Simulation summary

| formula | symmetry | case | method | remark | result | measured |
|---|---|---|---|---|---|---|
| TiSn<sub>3</sub>S<sub>3</sub>Se<sub>5</sub> | #156 | -0.5% equibiaxial strain in (0001) | PBE+D3(BJ) | doubtful: the gap is so narrow that the bands may be inverted | hole eff. mass (directional harmonic avg.) 0.311 mₑ | - |
| TlY<sub>2</sub>CuS<sub>4</sub> | #63 | - | r2SCAN+rVV10 | - | hole eff. mass (directional harmonic avg.) 0.748 mₑ | - |
| wurtzite ZnO | - | - | DFT-PBE | - | hole eff. mass (directional harmonic avg.) 0.398 mₑ; Voigt–Reuss–Hill shear modulus 40.26 GPa; VRH Young's modulus 109.4 GPa; C<sub>11</sub> 185.9 GPa; C<sub>12</sub> 107.1 GPa | hole mass 0.59 m_e (overall value), shear modulus 45.5 GPa (298 K, isotropic average from single-crystal elastic constants), Young's modulus 126 GPa (wurtzite, Voigt average from measured single-crystal stiffnesses), C11 210 GPa (single crystal), C12 120 GPa (zincite, single crystal, 298 K) |
| C | Fd-3m | -1.5% biaxial strain in the (001) plane, other dimensions held | DFT-PBE | - | hole eff. mass (directional harmonic avg.) 0.339 mₑ; strain energy E<sub>s</sub> 9.971 meV per atom; mean biaxial stress (tension positive) -18.77 GPa | unstrained C (diamond, Fd-3m): hole mass 0.75 m_e (300 K, density-of-states) |
| MnHfO3 | R3c | +1.5% biaxial strain in the (0001) plane, other dimensions held | DFT-PBE | doubtful | hole eff. mass (directional harmonic avg.) 6.155 mₑ; strain energy E<sub>s</sub> 6.472 meV per atom | - |
| Ba<sub>2</sub>SrZr<sub>3</sub>O<sub>9</sub> | #25 | - | DFT-PBEsol | doubtful | hole eff. mass (directional harmonic avg.) 1.382 mₑ | - |
| Sn<sub>2</sub>SSe<sub>3</sub> | #164 | +3% biaxial strain parallel to (0001), zero out-of-plane strain | PBE+D3(BJ) | doubtful | hole eff. mass (directional harmonic avg.) 0.611 mₑ | - |
| GaAl3N4 | Pm | -1% biaxial strain in the (010) plane | DFT (r2SCAN) | - | hole eff. mass (directional harmonic avg.) 0.697 mₑ; strain energy E<sub>s</sub> 2.830 meV per atom; mean biaxial stress (tension positive) -4.270 GPa | - |